DFT results

RbPd2Ge2 (I4/mmm, tetragonal) by r²SCAN => enthalpy of formation -0.36 eV atom⁻¹
calcium metatantalate (P2/c, monoclinic) by r²SCAN => enthalpy of formation -3.25 eV atom⁻¹
InGa3O3N2 (P63mc, hexagonal) by r²SCAN => enthalpy of formation -1.36 eV atom⁻¹
Zr3Rh (I-42m, tetragonal) by r²SCAN => enthalpy of formation -0.44 eV atom⁻¹
Li4BiS2Cl3 (R-3m) by r²SCAN+D4 => enthalpy of formation -1.59 eV atom⁻¹
FeInO3 (R3m) by r²SCAN+U => enthalpy of formation -1.80 eV atom⁻¹
HfRhAs (Pnma, orthorhombic) by r²SCAN => enthalpy of formation -1.06 eV atom⁻¹
Tl2PtI5 (P2/m, monoclinic) by r²SCAN+rVV10 => enthalpy of formation -0.43 eV atom⁻¹
Si4BiAs5 (P-3m1, trigonal) by r²SCAN+rVV10 => enthalpy of formation -0.04 eV atom⁻¹
NdScSb (I4/mmm) by GGA-PBE => enthalpy of formation -0.87 eV atom⁻¹
perovskite potassium magnesium hydride by r²SCAN => enthalpy of formation -0.36 eV atom⁻¹
tin dioxide (P-31m, trigonal) by r²SCANh => enthalpy of formation -1.75 eV atom⁻¹; vs observed: SnO2 (tetragonal, P42/mnm): formation enthalpy -580.7 kJ/mol (298 K)
NaLi4CuN2 (P6/mmm, hexagonal) by HSE => enthalpy of formation -0.24 eV atom⁻¹
Lu2YPt2 (P42/mnm, tetragonal) by r²SCAN => enthalpy of formation -1.15 eV atom⁻¹
BaIr2O6 (P-31m, trigonal) by r²SCAN => enthalpy of formation -1.41 eV atom⁻¹
Mg5Ir2O5(BO3)2 (C2/m) by r²SCAN => enthalpy of formation -2.18 eV atom⁻¹
NaIn5Se5S3 (R3m, rhombohedral) by r²SCAN+rVV10 => enthalpy of formation -0.77 eV atom⁻¹
Sr8Fe3N8 (C2/m, monoclinic) by r²SCAN => enthalpy of formation -0.78 eV atom⁻¹
Be2BPN4 (I-42m, tetragonal) by r²SCAN => enthalpy of formation -1.15 eV atom⁻¹
bismuth nickelate (R3c, rhombohedral) by r²SCAN => enthalpy of formation -1.15 eV atom⁻¹
Mn2ScTaO6 (R3) by r²SCAN+U => enthalpy of formation -2.94 eV atom⁻¹
LiSmSe2 (Fd-3m, cubic) by GGA-PBE => enthalpy of formation -1.68 eV atom⁻¹
KB5O6(OH)4·2H2O (Aea2, orthorhombic) by r²SCAN+rVV10 => enthalpy of formation -1.91 eV atom⁻¹
Sr2CoO2Cl2 (I4/mmm, tetragonal) by GGA-PBE => enthalpy of formation -2.08 eV atom⁻¹
LiPdF4 (I41md) by r²SCAN => enthalpy of formation -2.05 eV atom⁻¹
Li3Zn2Sn4 (P63/mmc, hexagonal) by GGA-PBE => enthalpy of formation -0.26 eV atom⁻¹
NbRhSn (F-43m) by r²SCAN+rVV10 => enthalpy of formation -0.58 eV atom⁻¹
LiTa2O4(AsO4) (P1) by r²SCAN => enthalpy of formation -2.48 eV atom⁻¹
MnOF (P21/c, monoclinic) by r²SCAN+U => enthalpy of formation -2.34 eV atom⁻¹
CuGeTa4Te4 (Ibam, orthorhombic) by GGA-PBE => enthalpy of formation -0.26 eV atom⁻¹
RbBiF4 (I41/amd, tetragonal) by r²SCAN => enthalpy of formation -2.72 eV atom⁻¹
CsRbPdI4 (I-4m2, tetragonal) by r²SCAN+rVV10 => enthalpy of formation -1.09 eV atom⁻¹